{"formula": "TiCuAl6", "sg": "Cmmm", "case": "neutral C interstitial, 32-atom cell", "xc": "PBEsol+DMFT", "maximum long-time d-shell magnetic moment in the paramagnetic phase [Bohr magnetons]": 0.192, "largest instantaneous d-shell magnetic moment [Bohr magnetons]": 1.682}
{"formula": "TiCuAl5", "sg": "R3m", "xc": "HSEsol", "electronic density of states near the Fermi level (within about 0.4 eV) [states/eV per atom]": 0.473}
{"formula": "ScZr4", "sg": "No. 12", "case": "Nb_{Zr}, 1 in 24", "xc": "MACE-MPA-0 (machine-learned potential)", "substitution energy [eV]": 0.4}
{"formula": "Ca2Pd2In", "sg": "No. 15", "xc": "r2SCAN", "formation energy per atom [eV per atom]": -0.8}
{"formula": "Zr4ZnIn", "sg": "C2/m", "case": "(100) surface, 14.6 Å film", "xc": "vdW-DF-C09", "work function Φ [eV]": 3.0}
{"formula": "lithium niobite (LiNbO2)", "case": "Zn_{Li}, 1 in 8", "xc": "HSE06", "theoretical largest gap near EF [eV]": 2.006, "theoretical electronic gap between occupied and empty levels [eV]": 0.000}
{"formula": "AcZn2VN4(100) slab", "sg": "No. 121", "case": "13.4 Å film", "xc": "HSE06", "mean nearest-neighbour distance [angstrom]": 1.950, "vertical distance between the film's topmost and bottommost nuclei [angstrom]": 12.67, "shortest interatomic contact [angstrom]": 1.772}
{"formula": "Li2TiN2(11-20) slab", "sg": "No. 164", "case": "4.6 Å film", "xc": "r2SCAN", "IP [eV]": 3.8}
{"formula": "UBi2O6", "sg": "No. 164", "case": "Pb_{Bi}, 1 in 8", "xc": "r2SCAN", "theoretical largest gap near EF [eV]": 0.860, "theoretical electronic gap between occupied and empty levels [eV]": 0.313}
{"formula": "MgSc2SnO6(10-10) slab", "sg": "No. 164", "case": "11.6 Å film", "xc": "PBEsol", "conduction band minimum below the vacuum level [eV]": 3.9}
{"formula": "MgGa2SnAs4", "sg": "I-42m", "case": "Ge substituting for Ga, 1 in 8", "xc": "r2SCAN+D3(BJ)", "remark": "doubtful: it includes the strain energy of another functional's geometry", "substitution energy [eV]": 1.4}
{"formula": "Ti2WCu(110) slab", "sg": "No. 123", "case": "8.9 Å film", "xc": "r2SCAN", "surface energy σ [J/m^2]": 2.3}